With r2SCAN, we obtain for monoclinic ReYLi<sub>2</sub>N<sub>4</sub> (#5) a calculated energy band gap of 2.67 eV.

Calculations on monoclinic C<sub>8</sub>H<sub>8</sub>O (#14) with r2SCAN+rVV10 yield an avg. Bader vol. (C) of 10.7 Å3, an avg. Bader vol. (H) of 6.4 Å3 and an avg. Bader vol. (O) of 17.4 Å3.